Calculated properties

Crystal  Space group  System  Theory  Remark  Result
diffusion of the pair of substitutional P and a vacancy on Si sites in bulk C11b WSi2  -  -  PBEsol  not checked against measurements  migration barrier 0.96 eV
cubic NbC  Fm-3m  platinum hopping between interstitial positions  RPBE on r2SCAN geometries  not checked against measurements; the ideal crystal is unstable in this method  migration barrier (in all three dimensions) 3.03 eV; solution energy at the highest saddle (against bulk Pt) 10.05 eV; energy of the true interstitial above the lowest form, where it takes a host atom's site 1.13 eV; migration barrier as a true interstitial, never resting on a host atom's site 1.90 eV
cubic Mo3Si  Pm-3n  vacancy-mediated tin diffusion, on Mo's site, paired with a vacancy of Mo  PBEsol on r2SCAN geometries  not checked against measurements; an upper bound; activation energies built on it missed their lab check  migration barrier (along [010]) 3.53 eV; upper bound on the migration barrier (in all three dimensions) 3.75 eV; top of the highest hop in which the guest moves (above the lowest guest-vacancy pair) 1.99 eV